First-principles data

Formula; Symmetry; System; Functional; Result; experimental value
Po2Te3; P3121, #152; -; r2SCAN+rVV10; calculated VBM–CBM gap 0.24 eV; -
In3AlGeSiAs4; Pmn21, #31; -; r2SCAN+rVV10; calculated VBM–CBM gap 0.76 eV; -
Ba3Bi4O12; Im-3m; (411) surface; r2SCAN meta-GGA; γ_surf 0.84 J m-2; -
PbCuOSe; I4/mmm; -; r2SCAN meta-GGA; difference in %R between polarizations (λ = 555 nm) 28 points; -
Sc2Ti4O11; Cc, #9; -; HSE06 hybrid DFT; calculated VBM–CBM gap 4.38 eV; -
Cu2AlGe2Si2BAs8; P-4; wavelength: 193; HSE06 with independent particles; "optical absorption coefficient at 193 nm (HSE06 bands) 180.19 per μm; ε_∞ (HSE06-IPA) 11.70"; -
Zn2P2O7; P1, #1; -; HSE06 hybrid DFT; "calculated minimum direct band gap 6.35 eV; D_calc 3.15 g/cm3; E_compound − E_competing phases 31 meV/atom"; Zn2P2O7 (α, C2/c): density 4.1 g/cm³ (directly measured density)
CsBaGaSnTe4; P21/c, #14; -; r2SCAN+rVV10; calculated VBM–CBM gap 1.88 eV; -